Ni3CoRu4 (#44) by r²SCAN => unit cell dimension a 2.632 angstrom, cell parameter along the b axis 16.29 angstrom, c 4.556 angstrom, mass density 10.87 g/cm^3, mean nearest-neighbour distance 2.534 angstrom, average bond length from Co to its 12 closest atoms 2.584 angstrom